First-principles data

CuCN (P6mm) | HSE06+D3 (remark: doubtful: two programs disagree under rev-vdW-DF2) | mean electron effective mass 0.44 m_e
ZrK2I4Br2 (I4/m) | DFT-PBEsol (remark: doubtful) | mean electron effective mass 1.06 m_e
Cu2CaS2 (P-3m1) | DFT-r2SCAN | mean electron effective mass 0.22 m_e
C27H22N2O (P-1), at 1 GPa | rVV10 | mean electron effective mass 2.20 m_e
AlGa4InP6 (Pmm2), ε_[001] = +3%, uniaxial | DFT-PBEsol | mean electron effective mass 0.36 m_e
Si2H7NS (Cc), -0.75% (001) biaxial strain | DFT (LDA) (remark: doubtful: the cells may differ in a second way, such as a distortion that only some of them made, so their differences needn't come from the stated change) | mean electron effective mass 0.76 m_e
C12H6N2O2S2 (P2_1/c), pressurized to 2 GPa | rVV10 (remark: doubtful: the cell isn't fully relaxed) | mean electron effective mass 2.45 m_e
Rb2SiH6 (Fm-3m), -1% biaxial strain in the (111) plane | DFT-HSE06 | mean electron effective mass 0.44 m_e
Pb2TlKBr6 (R3) | DFT-r2SCAN | mean electron effective mass 0.84 m_e
MoY2O6 (Aea2), lattice parameters set to Bi2MoO6 values | DFT-r2SCAN (remark: doubtful) | mean electron effective mass 4.68 m_e
ZrFeBiSrO6 (R3) | TASK (remark: not the ground state; doubtful) | mean electron effective mass 3.64 m_e
NbSc2KO6 (R3) | TASK (remark: doubtful) | mean electron effective mass 4.16 m_e